Simulation summary

crystal & symmetry & method & remark & magnetization M [μ_B/atom] \\
\hline
strontium copper tungstate & Fm-3m & AM05 & doubtful: the run may have ended in a false, metastable or unconverged electronic or spin state & 0.00 \\